DFT-HSE06 gives interstitial H in amorphous In-Ga-Zn oxide (In:Ga:Zn = 1:3:6) (remark: a learned potential made the glass; not checked against measurements; the RPA puts such levels lower in energy) a standard deviation across samples of the (+1/-1) charge transition level, using the most stable site for each charge state (hydride only for charge -1) of 0.18 eV. HISS gives H at an interstitial site in amorphous In-Ga-Zn oxide (In:Ga:Zn = 3:2:1 at. ratio) (remark: a learned potential made the glass; not checked against measurements) a standard deviation across samples of the (+1/-1) charge transition level, using the most stable site for each charge state (hydride only for charge -1) of 0.14 eV. DD-PBE0 gives an O vacancy in amorphous In-Zn oxide (In:Zn = 1:3) (remark: a learned potential made the glass; not checked against measurements; some of its traps are shallow in r2SCAN, and may ionise in a larger cell) a spread (σ) between samples of the ε(+2/0) level, each charge at its own most stable site of 0.19 eV. HISS predicts that H at an interstitial site in amorphous In-Ga-Zn oxide (In:Ga:Zn = 5:1:6 at. ratio) (remark: a learned potential made the glass; not checked against measurements; some of its traps are shallow in r2SCAN, and may ionise in a larger cell) has a spread (σ) between samples of the ε(+1/-1) level, each charge at its own most stable site of 0.14 eV. DFT-r2SCAN gives interstitial H in non-crystalline In-Ga oxide of metal ratio In:Ga = 1:5 (remark: a learned potential made the glass; not checked against measurements; the RPA puts such levels lower in energy) a standard deviation across samples of the (+1/-1) charge transition level, using the most stable site for each charge state (hydride only for charge -1) of 0.20 eV and a spread (σ) between samples of the ε(+1/-1) level, each charge at its own most stable site of 0.18 eV. HSE06 (relaxed in HSE06) gives V_O in a-In-Ga-Zn-O (In:Ga:Zn = 3:1:2) (remark: a learned potential made the glass; not checked against measurements; the RPA puts such levels lower in energy; some of its traps are shallow in r2SCAN, and may ionise in a larger cell) a spread (σ) between samples of the ε(+2/0) level, each charge at its own most stable site of 0.17 eV. DFT-HSE06 gives hydrogen interstitial in low-density a-InGaZnO4 with a density of 5.53 g cm⁻³ (remark: a learned potential made the glass; not checked against measurements; the RPA puts such levels lower in energy; some of its traps are shallow in r2SCAN, and may ionise in a larger cell) a spread (σ) between samples of the ε(+1/-1) level, each charge at its own most stable site of 0.13 eV. DFT-HSE06 predicts that H at an interstitial site in amorphous In-Ga-Zn oxide (In:Ga:Zn = 10:1:1 at. ratio) (remark: a learned potential made the glass; not checked against measurements; the RPA puts such levels lower in energy) has a standard deviation across samples of the (+1/-1) charge transition level, using the most stable site for each charge state (hydride only for charge -1) of 0.11 eV.